{"compound": "zincblende beryllium telluride", "system": "external pressure of 1 GPa", "method": "GFN1-xTB (tight binding)", "volume [Å^3/atom]": 21.2}